SnAgY$_2$ (space group P4/mmm) by PET-MAD-S 1.6 (machine-learned potential) => shear modulus (Hill average) 24.75 GPa, Young's modulus (Hill average) 65.41 GPa, elastic constant C11 94.63 GPa, elastic constant C12 28.84 GPa, elastic constant C13 56.04 GPa, elastic constant C33 79.89 GPa
Rh$_2$TaMg(100) (space group I4/mmm), 8.4 Å film by HSE => work function 4.44 eV
ordered ZnS$_{0.5}$Te$_{0.5}$ (space group P3m1), V$_{Te}^{0}$ (site 2 of 4), 48-atom cell by HSE => computed widest gap near the Fermi level 1.048 eV, computed gap between filled and empty levels 1.048 eV; vs lab value: undoped ZnS0.5Te0.5 (alloy): band gap = 2.36 eV
CuMg$_2$TeO$_6$ (space group P1), V$_{Mg}^{0}$ (6-fold site), 30-atom cell by GGA-PBEsol => computed gap between filled and empty levels 0.037 eV
Pb$_3$MgS$_2$Se$_2$ (space group R3m), Ge$_{Pb}$ (next to 6 S), 1 in 12 by r²SCAN => substitution energy 1.14 eV
ZnAgSr$_2$(110) (space group P4/mmm), 10.9 Å film by r2SCAN+SOC => work function 2.71 eV
Pd$_2$La$_3$Ge$_4$ (space group C2/m) by r²SCAN => formation energy -1.01 eV per atom
Au2CuSn3 (space group P6322), (11-20) surface, 3.7 Å film by GGA-PBEsol => computed band gap 0.00 eV
BaAgSi (space group P63/mmc) by HSE (remark: doubtful: it includes the strain energy of another functional's geometry) => formation energy -0.26 eV per atom
Cu$_2$Ni$_2$Ru (space group R$\bar{3}$m) by PET-OMat-S (machine-learned potential) => formation energy 0.08 eV per atom
ThP2S6 (space group P42/m), neutral S vacancy (2-fold site), 36-atom cell by HSE => mean outward shift of the defect site's first shell of neighbours -0.290 Å, largest shift of a host atom 0.375 Å
Cu$_3$LaBa$_2$O$_7$ (space group P4mm) by r²SCAN => density of states within about 0.4 eV of the Fermi level 0.339 states/eV per atom
Ca2PdZn7 (space group P-4m2), neutral Pd-on-Zn antisite (site 1 of 5), 30-atom cell, from the pure elements by HSE (remark: doubtful: it includes the strain energy of another functional's geometry) => formation energy -1.01 eV
NiPtBa$_6$(10$\bar{1}$0) (space group P$\bar{3}$1c), 13.2 Å film by r2SCAN+rVV10 (remark: doubtful: it includes the strain energy of another functional's geometry) => surface energy 0.48 J/m²
TaP(100) (space group I4$_1$md), 6.6 Å film by r²SCAN => work function 4.95 eV
ordered Mg$_{0.25}$Cd$_{0.5}$Zn$_{0.25}$Se(11$\bar{2}$0) (space group P3m1), 4.2 Å film by GGA-PBEsol => surface energy 0.30 J/m²
wolframite TaInO$_4$, Nb$_{In}$, 1 in 4 by GW (G0W0 from r2SCAN) => computed widest gap near the Fermi level 3.398 eV, computed gap between filled and empty levels 1.346 eV
AgCuNiSn (space group Ama2), (010) surface, 8.9 Å film by HSEsol (remark: doubtful) => density of states within about 0.2 eV of the Fermi level 0.341 states/eV per atom
ReWSSe$_3$ (space group Pmn2$_1$), ultrathin sheet, 2 layers by DFT-LDA (remark: doubtful: the cells may differ in a second way, such as a distortion that only some of them made, so their differences needn't come from the stated change) => density of states within about 0.2 eV of the Fermi level 0.453 states/eV per atom
MoW$_2$Nb$_3$ (space group P4mm) by PET-OMAD-S (machine-learned potential) => volume 16.5 Å³ per atom
Ti$_6$ZrN$_7$ (space group I4/mmm), Cl$_{N}$ (site 1 of 4), 14.3% Cl by PBEsol+DMFT => largest lasting moment of a d shell in the paramagnet 0.155 μB, largest instantaneous moment of a d shell 1.581 μB
IrB (space group Cmcm), (100) surface, 8.1 Å film by DFT-LDA => work function 5.09 eV
K$_3$B$_6$O$_{10}$Cl (space group R3m), V$_{O}^{0}$ (site 1 of 3), 60-atom cell by HSE => mean outward shift of the defect site's first shell of neighbours -0.039 Å, largest shift of a host atom 0.052 Å
rutile NiF2 (space group P42/mnm), Cu substituting for Ni, 1 in 8 by r²SCAN => net spin moment of the cell 1 μB, largest spin moment on one atom 1.741 μB